α-Al2O3 (space group R-3c), Mg on Al's site next to Mg on Al's site, charge 0, spin 1, about Ci symmetry, nucleus: Al with 6 O at 1.83 to 2.01 Å, 1.84 Å from the atom with the most spin, mean of 2 alike
functional: r²SCAN on HSE06 geometries
remark: the isotropic part lacks core polarization
isotropic ²⁷Al hyperfine coupling a: -10.9 MHz
axial ²⁷Al hyperfine coupling b (A∥ = a + 2b): 0.41 MHz